* triclinic C₁₂H₁₆Cl₂N₂Si (No. 2): r2SCAN+rVV10 shifted to the HSE06 gap refractive index at long wavelengths 1.77, electronic permittivity 3.12, refractive index at 589 nm 1.81, birefringence at long wavelengths 0.242, birefringence at 589 nm 0.272, Abbe number 27
* orthorhombic CsSmMnSe₃ (No. 63): r2SCAN+rVV10 shifted to the HSE06 gap refractive index at long wavelengths 2.27, electronic permittivity 5.16, refractive index at 589 nm 2.42, birefringence at long wavelengths 0.178, birefringence at 589 nm 0.257, Abbe number 10
* trigonal Cs₂PdPoO₆ (No. 164): r2SCAN shifted to the HSE06 gap refractive index at long wavelengths 2.03, electronic permittivity 4.12, refractive index at 589 nm 2.12, birefringence at long wavelengths 0.399, birefringence at 589 nm 0.475, Abbe number 14
* orthorhombic SrBiO₂Cl (No. 63): r2SCAN shifted to the HSE06 gap refractive index at long wavelengths 1.98, electronic permittivity 3.94, refractive index at 589 nm 2.03, birefringence at long wavelengths 0.107, birefringence at 589 nm 0.118, Abbe number 28
* monoclinic C₆H₅ClN₆ (No. 7): r2SCAN+rVV10 shifted to the HSE06 gap refractive index at long wavelengths 1.80, electronic permittivity 3.25, refractive index at 589 nm 1.85, birefringence at long wavelengths 0.300, birefringence at 589 nm 0.335, Abbe number 22
* CsK2Fe3(P2O7)2Cl (P-1): r2SCAN+U shifted to the HSE06 gap refractive index at long wavelengths 1.64, electronic permittivity 2.70, refractive index at 589 nm 1.66, birefringence at long wavelengths 0.031, birefringence at 589 nm 0.035, Abbe number 55
* InGaBr4 (P2/c): r2SCAN+rVV10 shifted to the HSE06 gap refractive index at long wavelengths 1.99, electronic permittivity 3.94, refractive index at 589 nm 2.06, birefringence at long wavelengths 0.034, birefringence at 589 nm 0.039, Abbe number 19
* triclinic C₂₈H₁₈Cl₆ (No. 2): r2SCAN+rVV10 shifted to the HSE06 gap refractive index at long wavelengths 1.81, electronic permittivity 3.29, refractive index at 589 nm 1.86, birefringence at long wavelengths 0.187, birefringence at 589 nm 0.211, Abbe number 24
* orthorhombic LaCm₃O₄Cl₄ (No. 38): r2SCAN shifted to the HSE06 gap refractive index at long wavelengths 2.01, electronic permittivity 4.04, refractive index at 589 nm 2.04, birefringence at long wavelengths 0.035, birefringence at 589 nm 0.037, Abbe number 46
* Ba8As3PCl4 (R-3m): r2SCAN+rVV10 shifted to the HSE06 gap refractive index at long wavelengths 2.36, electronic permittivity 5.59, refractive index at 589 nm 2.70, birefringence at long wavelengths 0.014, birefringence at 589 nm 0.028, onset of direct absorption at 1 per μm 1.74 eV
* triclinic FrRh(SO₄)₂ (No. 2): r2SCAN shifted to the HSE06 gap refractive index at long wavelengths 1.79, electronic permittivity 3.20, refractive index at 589 nm 1.83, birefringence at long wavelengths 0.076, birefringence at 589 nm 0.100, Abbe number 25
* orthorhombic Cs₄RbNp₃O₁₂ (No. 71): r2SCAN shifted to the HSE06 gap refractive index at long wavelengths 1.92, electronic permittivity 3.70, refractive index at 589 nm 1.97, birefringence at long wavelengths 0.028, birefringence at 589 nm 0.036, Abbe number 28